Computed values

r²SCAN run on Ru2MgP2 (space group I4/mmm) finished: unscreened plasma energy of free electrons = 4.16 eV, least unscreened plasma energy over polarisations = 4.08 eV, lowest plasmon = 22.84 eV, sunlight absorbed by an opaque piece = 53 %, daylight through a 10 nm film = 33 %, width of hyperbolic range = 0.00 eV
r²SCAN run on GaPd2Mg6 (space group Immm) finished: unscreened plasma energy of free electrons = 4.56 eV, least unscreened plasma energy over polarisations = 4.25 eV, lowest plasmon = 10.60 eV, plasmonic quality −ε1/ε2 at 633 nm = 1.4, sunlight absorbed by an opaque piece = 21 %, daylight through a 10 nm film = 27 %
r²SCAN run on AlAuPt2 (space group P4/mmm) finished: unscreened plasma energy of free electrons = 7.12 eV, least unscreened plasma energy over polarisations = 6.61 eV, lowest plasmon = 16.90 eV, plasmonic quality −ε1/ε2 at 633 nm = 0.59, sunlight absorbed by an opaque piece = 32 %, daylight through a 10 nm film = 30 %
r²SCAN run on MoMnGaC (space group P63mc) finished: unscreened plasma energy of free electrons = 2.96 eV, least unscreened plasma energy over polarisations = 2.24 eV, lowest plasmon = 20.19 eV, sunlight absorbed by an opaque piece = 46 %, daylight through a 10 nm film = 21 %, width of hyperbolic range = 0.00 eV
r²SCAN run on InAuZr4N2 (space group P-6m2) finished: unscreened plasma energy of free electrons = 3.44 eV, least unscreened plasma energy over polarisations = 2.26 eV, lowest plasmon = 14.57 eV, plasmonic quality −ε1/ε2 at 633 nm = 0.18, sunlight absorbed by an opaque piece = 44 %, daylight through a 10 nm film = 29 %
r²SCAN run on ZnCu4Rh (space group C2/m) finished: unscreened plasma energy of free electrons = 5.37 eV, least unscreened plasma energy over polarisations = 4.85 eV, plasmonic quality −ε1/ε2 at 633 nm = 0.27, sunlight absorbed by an opaque piece = 36 %, daylight through a 10 nm film = 19 %, width of hyperbolic range = 0.00 eV
r²SCAN run on Ga4Mg7La3 (space group C2/m) finished: unscreened plasma energy of free electrons = 2.50 eV, least unscreened plasma energy over polarisations = 2.07 eV, lowest plasmon = 12.12 eV, plasmonic quality −ε1/ε2 at 633 nm = 0.19, sunlight absorbed by an opaque piece = 39 %, daylight through a 10 nm film = 23 %
r²SCAN run on Cu2Pd8Sb (space group C2/m) finished: unscreened plasma energy of free electrons = 3.96 eV, least unscreened plasma energy over polarisations = 3.47 eV, plasmonic quality −ε1/ε2 at 633 nm = 0.44, sunlight absorbed by an opaque piece = 34 %, daylight through a 10 nm film = 24 %, width of hyperbolic range = 0.00 eV
r²SCAN run on Mg6PtAg (space group R-3m) finished: unscreened plasma energy of free electrons = 6.99 eV, least unscreened plasma energy over polarisations = 6.83 eV, lowest plasmon = 12.04 eV, plasmonic quality −ε1/ε2 at 633 nm = 0.35, sunlight absorbed by an opaque piece = 27 %, daylight through a 10 nm film = 18 %
r²SCAN run on CrB-type RhTh finished: unscreened plasma energy of free electrons = 5.47 eV, least unscreened plasma energy over polarisations = 4.49 eV, lowest plasmon = 12.49 eV, sunlight absorbed by an opaque piece = 43 %, daylight through a 10 nm film = 20 %, width of hyperbolic range = 0.00 eV
r²SCAN run on Al3PtZr3 (space group Cmcm) finished: unscreened plasma energy of free electrons = 3.71 eV, least unscreened plasma energy over polarisations = 2.07 eV, lowest plasmon = 16.86 eV, plasmonic quality −ε1/ε2 at 633 nm = 0.01, sunlight absorbed by an opaque piece = 44 %, daylight through a 10 nm film = 29 %
r²SCAN run on SrMgAlSn2 (space group I-4m2) finished: unscreened plasma energy of free electrons = 4.24 eV, least unscreened plasma energy over polarisations = 3.22 eV, lowest plasmon = 12.21 eV, sunlight absorbed by an opaque piece = 46 %, daylight through a 10 nm film = 20 %, width of hyperbolic range = 0.00 eV
r²SCAN run on Sn4GaIn5 (space group P4/mmm) finished: unscreened plasma energy of free electrons = 9.62 eV, least unscreened plasma energy over polarisations = 9.29 eV, lowest plasmon = 12.23 eV, plasmonic quality −ε1/ε2 at 633 nm = 2.6, sunlight absorbed by an opaque piece = 11 %, daylight through a 10 nm film = 15 %
r²SCAN run on Hf2CuP (space group P21/m) finished: unscreened plasma energy of free electrons = 4.03 eV, least unscreened plasma energy over polarisations = 2.53 eV, lowest plasmon = 18.69 eV, sunlight absorbed by an opaque piece = 51 %, daylight through a 10 nm film = 33 %, width of hyperbolic range = 0.00 eV
r2SCAN+rVV10 run on GaZr2Te4 (space group P2/m) finished: unscreened plasma energy of free electrons = 2.82 eV, least unscreened plasma energy over polarisations = 1.65 eV, lowest plasmon = 16.50 eV, sunlight absorbed by an opaque piece = 61 %, daylight through a 10 nm film = 52 %, width of hyperbolic range = 0.10 eV
r²SCAN run on GaZnAg2Cu (space group Imm2) finished: unscreened plasma energy of free electrons = 7.35 eV, least unscreened plasma energy over polarisations = 6.94 eV, lowest plasmon = 11.02 eV, plasmonic quality −ε1/ε2 at 633 nm = 0.95, sunlight absorbed by an opaque piece = 26 %, daylight through a 10 nm film = 25 %